First-principles data

crystal  case  method  isotropic hyperfine parameter a for ¹⁷O [MHz]  ¹⁷O dipolar hyperfine coupling T (A∥ = a_iso + 2T) [MHz]  CQ(¹⁷O) [MHz]  integrated spin magnetization in the atom's Voronoi volume [electrons]
baddeleyite-type HfO2  substitutional vanadium on the hafnium site, charge 0, spin 1/2, about C1 symmetry, nucleus: O with 1 V at 1.88 Å and 2 Hf at 2.10 to 2.17 Å, 1.88 Å from the atom with the most spin  DD-PBE0 on HSE06 geometries  5.86  -4.79  -2.84  -0.006